- rhombohedral Co2Te3S15 (R3, rhombohedral): DFT (PBE) cell volume per atom 28.4 A^3/atom
- orthorhombic RhPS (Pca21, orthorhombic): DFT (r2SCAN) formation energy -0.87 eV per atom
- monoclinic LaSeBr (P21/c, monoclinic): r2SCAN+rVV10 formation energy -2.31 eV per atom
- monoclinic NaY2CuS4 (C2/m, monoclinic): hybrid DFT (HSE06) calculated minimum direct band gap 0.96 eV
- rhombohedral Na3MnThCl9 (R-3, rhombohedral): r2SCAN+U+rVV10 cell volume per atom 25.6 A^3/atom
- monoclinic Ba2LaIrO6 (C2/m, monoclinic): hybrid DFT (HSE06) cell volume per atom 15.6 A^3/atom
- ScRhAs (P-62m): DFT (r2SCAN) bulk elastic modulus 158 GPa
- monoclinic LiAgF4 (C2/m, monoclinic): DFT (r2SCAN) cell volume per atom 12.2 A^3/atom
- orthorhombic RbFeTi3O8 (Amm2, orthorhombic): DFT (r2SCAN) cell volume per atom 14.4 A^3/atom
- orthorhombic Gd2Ni2In (Cmmm, orthorhombic): DFT (r2SCAN) formation energy -0.48 eV per atom
- Ca3GaAs3 (Cmce): hybrid DFT (HSE06) calculated minimum direct band gap 1.04 eV
- cubic rubidium tetrafluoroberyllate (Fd-3m, cubic): DFT (PBE) net magnetic moment μ 0.00 μB/atom
- monoclinic Co3Se4O10Cl2 (C2/m, monoclinic): r2SCAN+U mass per unit volume 4.21 g cm⁻³, E_hull (compound itself excluded from the hull) -8 meV/atom
- Zr2Mn4ZnN2 (I4mm): r2SCAN+rVV10 net magnetic moment μ 0.00 μB/atom
- rhombohedral CuFe3O6 (R-3, rhombohedral): DFT (r2SCAN) net magnetic moment μ 0.30 μB/atom
- monoclinic Ca3BiO3I3 (P21/m, monoclinic): r2SCAN+rVV10 cell volume per atom 25.6 A^3/atom